Al(CH3)Cl2 on the (111) surface of molybdenum by RPBE//rev-vdW-DF2 (remark: the same calculation in rev-vdW-DF2 missed its lab check on binding energies) -> harmonic Gibbs free energy of adsorption at 10 Pa and 200 °C -1.06 eV, harmonic Gibbs free energy of adsorption at 10 Pa and 300 °C -0.78 eV, harmonic Gibbs free energy of adsorption at 10 Pa and 400 °C -0.50 eV
AlCu (C2/m, No. 12), native Cu interstitial, β = 125° by RPBE (remark: not checked against measurements) -> effective defect formation energy in the stoichiometric compound at 300 °C 0.47 eV
OH-terminated amorphous SiO2 (4.1 OH nm⁻²), reaction O-[C8H11O2Si]* + Hf(NMe2)4 → O-Hf(NMe2)3* + [C8H11O2Si]NMe2 (Hf(NMe2)4 = tetrakis(dimethylamido)hafnium) at a full inhibitor layer of trimethoxy(phenyl)silane (bound by SiPh(OMe)3 + H* → SiC8H11O2* + CH4O; 2.1 per nm²), lateral cell area: 1.45 nm² by r2SCAN+rVV10 (remark: not checked against measurements; one patch of a glass that a learned potential made; the slab has a lower form) -> saddle-point energy relative to the isolated reactants 0.47 eV, energy barrier with respect to the adsorbed state 1.34 eV, ΔE_rxn (separated reactants → adsorbed products) -0.33 eV, overall energy change of reaction from isolated reactants to isolated products -0.53 eV
the transition state of the gas-phase reaction Ru(dmbd)(CO)2 + Si(OH)(NH2)3 → RuH(OSi(NH2)3)(dmbd)(CO)2, singlet path; second reactant: a molecular model of a silanol on nitride; surface modeled: silicon nitride; dmbd: 2,3-dimethylbutadiene by ωB97X-D3(BJ) -> magnitude of the imaginary vibrational frequency 1204 cm-1, sum of Hirshfeld charges on the atoms of the first reactant 0.25 e
AlMe3 adsorbed on hydroxylated bixbyite In2O3(111), with 3.4 bridging OH per nm², coverage 0.56 per nm², intact by r2SCAN+rVV10 (remark: not checked against measurements; counts from the monomer, though the vapour can be largely dimers; at best metastable, as a reacted form is lower in r2SCAN+rVV10) -> adsorbate binding energy E_b (more negative = stronger binding) -2.19 eV
pair of bare Ru(0001) and, as its reference, amorphous TiO2 with 4.1 OH/nm², initial uptake of bis(ethylcyclopentadienyl)ruthenium after the inhibitor (dimethylamino)trimethylsilane (100 Pa; a layer with a one-molecule gap in each cell wherever it stays), precursor partial pressure 10 Pa by transition-state theory on rev-vdW-DF2//r2SCAN+rVV10 (no better than guessing on published processes) (remark: this method missed its lab check on sticking probabilities; first steps on ideal surfaces, not a film's selectivity; one patch of a glass that a learned potential made; this approach missed its lab check on selectivity; uptake on Ru(0001) may be too high; uptake on TiO2 may be too low) -> log10 of the relative uptake rate on Ru(0001) versus TiO2 at 150 °C 20.6, log10 of the relative uptake rate on Ru(0001) versus TiO2 at 250 °C 17.7, log10 of the relative uptake rate on Ru(0001) versus TiO2 at 350 °C 15.7
I/Al(111) with 1.2 I atoms nm⁻² adsorbed on the originally clean surface, reaction 1/2 I2(g) → I(surface), lateral cell area of 0.83 nm² by rev-vdW-DF2//r2SCAN+rVV10 (remark: r2SCAN+rVV10 missed its lab check) -> average reaction energy from zero to this coverage -1.39 eV
reaction Ti(N(CH3)2)4(g) + 7/2 [AlH(CH3)2]2(g) → TiAl2(s) + 4 Al(N(CH3)2)(CH3)2(g) + AlH2(CH3)(g) + 5 CH4(g) by RPBE//rev-vdW-DF2 (remark: this method missed its lab check, putting depositions too far uphill) -> ΔE_elec of reaction -1.82 eV, ΔG at 200 °C with each gas at 1 bar -4.85 eV, ΔG at 300 °C with each gas at 1 bar -5.52 eV, ΔG at 400 °C with each gas at 1 bar -6.16 eV
MgF2(110), reaction Mg* + 2 F* + HNMe2(g) → Mg vacancy + MgF(NMe2)(g) + HF(g) at a top Mg atom (originally bonded to 5 F), lateral cell area of 1.58 nm² by RPBE//r2SCAN+rVV10 (remark: r2SCAN+rVV10 missed its lab check on which materials etch) -> overall reaction energy, normalized per atom removed 5.80 eV
clean (0001) facet of Ru, reaction Ru(tmm)(CO)3 → Ru(tmm)(CO)2* + CO* (Ru(tmm)(CO)3 = tricarbonyl(trimethylenemethane)ruthenium) at a full inhibitor layer of acetylacetone (enol) (bound by Hacac → C5H7O2* + ½ H2; 2.5 per nm²), less one molecule per cell,, 1.57 nm² supercell, gas pressure 10 Pa by transition-state theory on r2SCAN+rVV10 (remark: not checked against measurements; from a constrained structure, not a true saddle; the top may be a constrained point on the way into the layer; with estimated vibrations) -> log10 of the forward prefactor in s⁻¹ at 250 °C, with the adsorbed state as the initial state 12.8, log10 of the forward rate constant from the adsorbed state (s⁻¹) at 250 °C 7.5
the gas-phase dissociative ionization e⁻ + IrCp(C2H4)2 → IrCp(C2H4)⁺ + C2H4 + 2 e⁻ by B2GP-PLYP-D3(BJ)//ωB97X-D3(BJ) (remark: not checked against measurements) -> minimum energy thermochemically required for the reaction at 0 K 9.14 eV
monoclinic HfO2 (P21/c), F on O's site next to interstitial F, charge +1, spin 1/2, on the O site with 3 Hf at a mean 2.08 Å, about C1 symmetry, nucleus: O with 3 Hf at 2.07 to 2.16 Å and 1 O at 2.22 Å, 2.22 Å from the atom with the most spin by DD-PBE0 on HSE06 geometries (remark: a lower, rearranged state exists) -> ¹⁷O isotropic hyperfine coupling constant -54.3 MHz, anisotropic ¹⁷O hyperfine coupling constant b (A∥ = a + 2b) -36.7 MHz, ¹⁷O C_Q -3.24 MHz, N↑ − N↓ in the atom's Voronoi cell 0.218 electrons
diamond cubic Si (Fd-3m), Au on Si's site next to interstitial H, charge +1, spin 1/2, about C1 symmetry, nucleus: Si with 4 Si at 2.35 to 2.36 Å, 3.8 Å from the atom with the most spin by HSE -> N↑ − N↓ in the atom's Voronoi cell 0.033 electrons, PAW-sphere s spin population of the atom 0.002 electrons, integrated p spin density inside the atomic PAW sphere 0.014 electrons, integrated d spin density inside the atomic PAW sphere 0.001 electrons
amorphous InGaZnO4 (a-InGaZnO4), In atom (neighbours O at 2.04, 2.04, 2.12 and 2.13 Å; nearest metal Zn at 3.08 Å; 2.44 Å from the defect) at an O vacancy (charge +1; the missing O was bonded to 2 In, 1 Ga and 1 Zn; nearest metals Zn at 2.2 Å, In at 2.2 Å, In at 2.4 Å, Ga at 2.8 Å and Zn at 3.2 Å) by LAK on r2SCAN geometries (remark: a learned potential made the glass; it may ionize in a larger cell; this form is never the stable one in HSE06) -> integrated s spin density within the atom's PAW sphere 0.010 electrons, p component of the local spin magnetization in the PAW sphere 0.005 electrons, d contribution to the atomic spin moment inside the PAW sphere 0.005 electrons
gaseous Ga(thd)3, thd: 2,2,6,6-tetramethyl-3,5-heptanedionato by PBE0-D3(BJ) -> r_min(Ga–O), centre to ligand 1.940 angstrom, maximum centre–ligand Ga–O bond distance 1.965 angstrom, intrinsic atomic orbital charge on the central Ga 1.17 e, QTAIM charge on the central Ga 2.09 e
(100) slab in vacuum with 2 cation layers cleaved from bulk α-PbO2-type TiO2 (space group Pbcn), indexing cell: 4.5 × 5.5 × 4.9 Å, adsorbates: none by LDA on r2SCAN+rVV10 geometries (remark: not checked against measurements; the film left that phase as it relaxed, and what it became depends on the search) -> surface excess energy per unit area relative to the parent crystal, averaged over both sides 1.415 J m-2, absolute vacuum-level difference between the two surfaces 0.00 eV
the gas-phase reaction AlF2Cl → AlF2 + Cl by a collision-limit estimate on PBE0-D3(BJ) (remark: not checked against measurements) -> log10 of the upper limit to the high-pressure-limit rate constant (s⁻¹) at 200 °C -35.3, log10 of the upper limit to the high-pressure-limit rate constant (s⁻¹) at 300 °C -26.2, log10 of the upper limit to the high-pressure-limit rate constant (s⁻¹) at 400 °C -19.9
additional H atom in a-TiN, average over structural realizations, tunnelling omitted by r2SCAN + harmonic transition-state theory (remark: not checked against measurements; for H in metallic glasses such barriers are mostly above the measured ones; a learned potential made the glass; may be off by several orders of magnitude) -> log10 of the diffusion coefficient in m²/s at 25 °C -39.3, log10 of the diffusion coefficient in m²/s at 100 °C -32.6, log10 of the diffusion coefficient in m²/s at 400 °C -20.8
OH-terminated amorphous Al2O3 (7.2 OH nm⁻²), reaction O-[C3H9Si]* + MoCp2H2 → O-MoH(C5H5)2* + [C3H9Si]H (MoCp2H2 = bis(cyclopentadienyl)dihydridomolybdenum) at a full inhibitor layer of (dimethylamino)trimethylsilane (bound by SiMe3(NMe2) + H* → SiC3H9* + C2H7N; 2.7 per nm²), less one molecule per cell,, lateral cell area: 1.11 nm² by r2SCAN+rVV10 (remark: not checked against measurements; one patch of a glass that a learned potential made; the slab has a lower form) -> ΔE_rxn (separated reactants → adsorbed products) 1.54 eV, overall energy change of reaction from isolated reactants to isolated products 1.47 eV
gas-phase reaction SeH(NMe2) → Se + HNMe2 by CCSD(T)//PBE0-D3(BJ) (remark: not checked against measurements; the products need a change of spin) -> ΔH^‡(298 K), single step 135.0 kJ mol⁻¹
Mn–Sn pair (neutral atoms, isolated), lowest-energy spin-unrestricted solution found by scalar-relativistic r2SCAN (remark: spin-contaminated, so the true ground state's may differ) -> net number of unpaired electrons at 0.45 Å 1, net number of unpaired electrons at 0.9 Å 1, net number of unpaired electrons at 1.1 Å 1, net number of unpaired electrons at 1.3 Å 1, net number of unpaired electrons at 1.4 Å 3, net number of unpaired electrons at 1.8 Å 3
Sc–Cu pair (neutral atoms, isolated), zero of energy at infinitely separated atoms, lowest electronic state obtained by scalar-relativistic Hartree-Fock (remark: not checked against measurements) -> interaction energy at a separation of 0.2 Å 11236.9 eV, interaction energy at a separation of 0.25 Å 6844.1 eV, interaction energy at a separation of 0.3 Å 4393.4 eV, interaction energy at a separation of 0.35 Å 2974.7 eV, interaction energy at a separation of 0.4 Å 2109.8 eV, interaction energy at a separation of 0.45 Å 1541.9 eV
3C-SiC (F-43m), vacancy of C next to interstitial H, 3C polytype, charge 0, spin 1/2, about C2v symmetry, nucleus: Si with 4 C at 1.89 Å, 3.01 Å from the atom with the most spin, mean of 2 alike by PBEsol on HSE06 geometries (remark: another electronic state than HSE06's) -> N↑ − N↓ in the atom's Voronoi cell 0.009 electrons
trilayer MoSe2–WSe2–WSe2 stacked AbA–BaB–AcA from the bottom up, stacking notation starts at the bottom, capitals mark anions, common in-plane lattice imposed on the layers by r2SCAN+rVV10 (remark: not checked against measurements) -> zone-center VBM energy with the top-side vacuum level set to zero -5.178 eV, fraction of the VBM probability density in layer 1 from the bottom 12 %, fraction of the VBM probability density in layer 2 from the bottom 59 %, fraction of the VBM probability density in layer 3 from the bottom 29 %, E_CBM at K w.r.t. the vacuum above the top surface -4.014 eV, share of the CBM partial charge density in layer 1 from the bottom 100 %